Computed values

GGA-PBEsol predicts that nickel atom replacing iridium at the Σ3 [1-10](111) symmetric tilt grain boundary in IrAl of CsCl type (one solute atom per 0.62 nm²) (remark: not checked against measurements) has an energy of the solute at its most stable segregation site minus that on a substitutional site in bulk IrAl of -0.30 eV. GGA-PBEsol predicts that Ti substituting for Al at the coincidence interface of IrAl(110) with O-terminated α-quartz SiO2(0001) (one solute atom per 1.27 nm², matched at 10:6 surface cells, rotated by 0°, SiO2 strained by 1.4% and -0.6%) (remark: not checked against measurements; an idealized interface, with no sites tried inside the SiO2; the partner has distorted) has an energy of the solute at its most stable segregation site minus that on a substitutional site in bulk IrAl of -1.04 eV. r²SCAN predicts that P substituting for Al at the IrAl(110)/Ta-terminated WC-type TaN(0001) coincidence interface (substituting on the most open Al site, one solute atom per 1.14 nm², matched at 9:16 surface cells, rotated by 5.9°, TaN strained by -0.4% and -4.2%) (remark: not checked against measurements; an idealized interface, with no sites tried inside the TaN) has a ΔE_seg from a substitutional site in bulk IrAl (negative = attractive) of -1.91 eV.